First-principles data

Q: What does r2SCAN+rVV10 give for Ag(PF6)2 (P-1)?
A: The rigidity modulus is 10.3 GPa, the Young modulus is 27.0 GPa, the Poisson ratio is 0.31, the ρ_calc is 3.73 g cm⁻³, the bulk modulus (K) is 22.7 GPa and the universal anisotropy index A^U is 1.8.

Task: estimate the r2SCAN result for Ca3Pt4Ga4 (I-43m).
Answer: orbital-resolved DOS at E_F for Ca 3d (eV⁻¹ per Ca atom) 0.21, orbital-resolved DOS at E_F for Pt 5d (eV⁻¹ per Pt atom) 0.14, orbital-resolved DOS at E_F for Ga 4s (eV⁻¹ per Ga atom) 0.057 and orbital-resolved DOS at E_F for Ga 4p (eV⁻¹ per Ga atom) 0.28

Task: estimate the r2SCAN result for Sc5As4P (I4/m).
Answer: resistivity–mean free path product along the worst axis 53.1 ×10⁻¹⁶ Ω m²

Task: estimate the r2SCAN result for Pd6Cu5P (Immm).
Answer: real dielectric function ε_1(633 nm) -8.4 and Im(ε) at 633 nm 18